Calculated properties

rhombohedral Sr6Tl2Ga9Al6Ge31 (space group R3, #146), element: Sr by a learned potential, harmonic, on a structure that the potential relaxed and DFT didn't → lowest Γ-point optical phonon frequency from a machine-learned potential (negative if imaginary) 16 cm⁻¹, maximum phonon frequency at Γ from a machine-learned interatomic potential (no NAC) 345 cm⁻¹, lowest phonon frequency at cell-doubling wavevectors from a machine-learning potential (negative if imaginary) 14 cm⁻¹, largest imaginary phonon frequency from a machine-learning potential (given as negative, 0 if none) 0 cm⁻¹, phonon ω_max (MLIP) 345 cm⁻¹, MLIP-predicted mean phonon wavenumber 159 cm⁻¹
AlS (space group R-3m) by hybrid DFT (HSE06) → theoretical bandgap 2.1 eV
tetragonal intermetallic ScMnCo4Al2 (space group P4/mmm, #123) by DFT (r2SCAN) → ΔHf -0.4 eV atom⁻¹
hexagonal Pt2SbTe2 (space group P63/mmc, #194), spin-orbit: if heavy by the Boltzmann equation for a metal (r²SCAN, scaled by Ziman's formula, with PBEsol's spin-orbit correction) → Ziman resistivity ρe-ph at T = 77 K (r²SCAN plus SOC correction, if any) 8.37 μΩ-cm
cubic intermetallic NiRh3Be16Al4 (space group P-43m, #215) by DFT (r2SCAN) → intrinsic resistivity at 300 K 41 μΩ-cm
hexagonal barium silver phosphide BaAgP (space group P63/mmc, #194), temperature: 600, bands: hse06, carriers: holes, doping: 19 by phonons at Γ and the response to a field (r²SCAN+rVV10) → static dielectric constant εs (AMSET input) 21.0, effective polar optical phonon energy ħω_po 26 meV
trigonal Sr2CaOs9Pt3Sb36 (space group P-3, #147) by DFT (r2SCAN) → shear modulus μ 67 GPa, modulus of elasticity in tension 167 GPa
orthorhombic CoSbTe (space group Pca21, #29) by DFT (r2SCAN) → D_calc 8.39 g/cm^3, decomposition energy (negative if stable) 39 meV per atom, atomization energy per atom 3.32 eV atom⁻¹ [expt.: CoSbTe (marcasite type, Pnnm): density 8.11 g/cm³ (298 K, X-ray density)]
monoclinic PbSnGeTe3 (space group Cm, #8) by hybrid DFT (HSE06) → theoretical bandgap 0.8 eV
orthorhombic BeGeN2 (110) (space group Pna21, #33) by DFT (r2SCAN) (remark: may be polar) → surface energy 2.2 J/m2
triclinic CsBr2Cl5 (111) (space group P-1, #2) by r²SCAN+rVV10 → surface energy 0.1 J/m2
orthorhombic intermetallic SrAuIn4 (112) (space group Cmcm, #63) by DFT (r2SCAN) → surface energy 0.6 J/m2